First-principles data

r2SCAN gives a (110)-oriented surface of Cd2ZnSSe2 [Cmc21] (6.2 Å thick film) an E_vac − E_VBM of 5.80 eV.